- reaction Cu(hfac)(vtms)* + H* → Cu(vtms)* + Hhfac* on Al-terminated θ-CuAl2(001), Hhfac: hexafluoroacetylacetone (enol), hfac: hexafluoroacetylacetonate, vtms: vinyltrimethylsilane, SiC5H12: harmonic transition-state theory on r2SCAN+rVV10//rev-vdW-DF2 (remark: the same calculation in rev-vdW-DF2 missed its lab check on barriers; only an estimate, as no saddle converged) log10(kf/s⁻¹) at 200 °C, per site at unit coverages 4.7, log10(kf/s⁻¹) at 300 °C, per site at unit coverages 6.2, log10(kf/s⁻¹) at 400 °C, per site at unit coverages 7.2, log10 of the reverse rate coefficient in s⁻¹ per surface site at 300 °C, for unit coverages of the reacting species 2.4
- gas-phase reaction Ir(allyl)(CO)3 → Ir(allyl)(CO)2 + CO: ωB97M(2)//PBE0-D3(BJ) (remark: not checked against measurements) BDE_298 76.0 kJ/mol